Simulation summary

Within learned potential, on a structure that it relaxed and DFT didn't, tetragonal Rh-Ir-Au compound Rh6Ir3Au(001) surface (P4/mmm, tetragonal) is found to have a MLIP adsorption energy of N (MLIP-relaxed structure, no DFT relaxation) of -0.12 eV, a MLIP adsorption energy of O (MLIP-relaxed structure, no DFT relaxation) of 0.57 eV and an E_ads(N) − E_ads(O) from an MLIP (MLIP-relaxed structure, no DFT relaxation) of -0.69 eV.
The (101) surface of tetragonal YZrSb (yttrium zirconium antimonide) (I4/mmm, tetragonal) was studied in learned potential, on a structure that it relaxed and DFT didn't, where its MLIP adsorption energy of N (MLIP-relaxed structure, no DFT relaxation) equals -3.25 eV.
The (001) surface of tetragonal LaOsIrP2 (lanthanum osmium iridium phosphide) (P4/nmm, tetragonal) was studied in learned potential, on a structure that it relaxed and DFT didn't, where its MLIP adsorption energy of N (MLIP-relaxed structure, no DFT relaxation) equals -0.37 eV, its MLIP adsorption energy of O (MLIP-relaxed structure, no DFT relaxation) equals -1.40 eV and its E_ads(N) − E_ads(O) from an MLIP (MLIP-relaxed structure, no DFT relaxation) equals 1.02 eV.
Within learned potential, on a structure that it relaxed and DFT didn't, the (001) surface of La3Co4Ge2Si2 (I4/mmm) is found to have a MLIP adsorption energy of N (MLIP-relaxed structure, no DFT relaxation) of -0.54 eV, a MLIP adsorption energy of O (MLIP-relaxed structure, no DFT relaxation) of -1.28 eV and an E_ads(N) − E_ads(O) from an MLIP (MLIP-relaxed structure, no DFT relaxation) of 0.74 eV.